DFT results

| Crystal | System | Method | Remark | Kinematic minimum of the He ion energy for producing the threshold recoil [eV] | Kinematic minimum of the Ne ion energy for producing the threshold recoil [eV] | Kinematic minimum of the Ar ion energy for producing the threshold recoil [eV] | Kinematic minimum of the Kr ion energy for producing the threshold recoil [eV] | Kinematic minimum of the Xe ion energy for producing the threshold recoil [eV] | Threshold electron energy for knock-on ejection [keV] |
|---|---|---|---|---|---|---|---|---|---|
| hydroxylated monoclinic HfO2(-111) (2.3 terminal and 2.3 bridging OH per nm²) with OH replaced by F at 3.1 per nm² | recoil ejection of Hf from the surface, kick along the outward normal to Hf, 6 Hf-O and 1 Hf-F bonds to the surface, 2.01 Å below the highest atom, 1.31 nm² cell at 0 K | r2SCAN molecular dynamics | not checked against measurements; may be off, as the trajectory didn't conserve energy well; it passes close to another atom; from the kinematics of one elastic head-on hit from behind, so not a sputtering threshold | 276 | 64.8 | 39.6 | 27.2 | 24.2 | 981 |